VMoCu2Al2 (space group P4mm, tetragonal) by LDA (remark: doubtful: it includes the strain energy of another functional's geometry) -> enthalpy of mixing ΔH_mix from the P4/nmm end members VCuAl and MoCuAl -3.817 meV per atom
Hf2O (space group Pnnm, orthorhombic) by HSE12s -> mean density of states in a window of roughly ±0.2 eV centred on E_F 0.199 states/eV per atom
CsTlHgS2 (space group P2/c, monoclinic) by HSE06 -> ΔH_f -0.63 eV atom⁻¹
RbCsCd2As2 (space group P-3m1, trigonal) by r2SCAN+D3(BJ) -> calculated minimum direct energy gap 0.168 eV
SrLi2SiSSe3 (space group Cm, monoclinic) by r²SCAN -> lowest Γ-point phonon frequency excluding acoustic modes (imaginary reported as negative) 82.04 cm⁻¹
ZrTaAlC (space group Cm, monoclinic) by rev-vdW-DF2 (remark: doubtful: it includes the strain energy of another functional's geometry) -> enthalpy of mixing ΔH_mix from the R3m end members Zr2AlC and Ta2AlC -1.783 meV per atom
LaGaAl (space group C2/m) by GGA-PBEsol -> polycrystalline longitudinal elastic wave velocity v_l 4.626 km s⁻¹, polycrystalline shear wave velocity 2.684 km s⁻¹, Debye characteristic temperature from elastic data 313.9 K
Sr2STe (space group P4/mmm, tetragonal), on the lattice of Ba2STe by DD-PBE0 -> calculated minimum direct energy gap 3.399 eV
ZnSnCl6 (space group R-3, rhombohedral) by r²SCAN -> V/N 23.2 Å3/atom
Ba6NaCd2In3 (space group Immm, orthorhombic), +2% biaxial strain in the (010) plane by r²SCAN -> lattice parameter a 6.163 Å, cell parameter along the b axis 8.449 Å, lattice parameter c 18.52 Å, D_calc 4.876 g/cm3, average nearest-neighbor distance ⟨d_NN⟩ 3.691 Å, shortest center-to-vertex distance in the Na coordination polyhedron 3.806 Å
SiGe5N8 (space group Cc) by GGA-PBEsol -> highest zone-center phonon frequency of the computed cell 930.1 cm⁻¹, enthalpy of mixing ΔH_mix from the P31c end members Si3N4 and Ge3N4 0.110 meV per atom
BeAg2TiSe4 (space group I-4, tetragonal), at 2 GPa by HSE06 -> calculated band gap 1.99 eV
ZrTa2W3 (space group P4/mmm, tetragonal) by HSE06 -> ΔH_f 0.07 eV atom⁻¹
Sn3GeSi6 (space group R3m, rhombohedral) by r2SCAN+D3(BJ)-ATM -> V/N 24.3 Å3/atom
Sr2PdSe (space group R-3m, rhombohedral) by GGA-PBEsol -> C13 31.20 GPa, C33 67.98 GPa, C44 29.94 GPa, ν_VRH 0.276, polycrystalline longitudinal elastic wave velocity v_l 3.723 km s⁻¹, polycrystalline shear wave velocity 2.072 km s⁻¹
Y2VAsO8 (space group I-4m2) by HSE06 -> calculated band gap 5.06 eV
GaAl6Sb3As4 (space group C2/m, monoclinic) by HSE06 -> calculated band gap 0.00 eV
LaAgMg3In2 (space group P-4m2) by r²SCAN -> D_calc 5.194 g/cm3, average nearest-neighbor distance ⟨d_NN⟩ 2.942 Å, lattice parameter a 4.790 Å, lattice parameter c 7.655 Å, mean nearest-neighbour (NN) distance of indium for a coordination number of 11 3.218 Å, mean nearest-neighbour (NN) distance of magnesium for a coordination number of 11 3.286 Å
Zn5AgSi (space group P4/mmm, tetragonal) by MS-PBEl -> mean density of states in a window of roughly ±0.2 eV centred on E_F 0.230 states/eV per atom
ZnInGaSeS2Te (space group P1, triclinic) by r²SCAN -> ΔH_f -0.73 eV atom⁻¹
Zr2Ti3Al (space group R-3m, rhombohedral) by r2SCAN+SOC -> mean density of states in a window of roughly ±0.2 eV centred on E_F 1.641 states/eV per atom
Mg2SSe (space group I-42d), -3% biaxial strain in the (001) plane, other dimensions held by PBE0 -> calculated minimum direct energy gap 4.989 eV
V5Al (space group Cmmm, orthorhombic) by MS-B86bl -> mean density of states in a window of roughly ±0.2 eV centred on E_F 1.006 states/eV per atom
Mg5Ga (space group R32, rhombohedral) by MS0 -> V/N 21.3 Å3/atom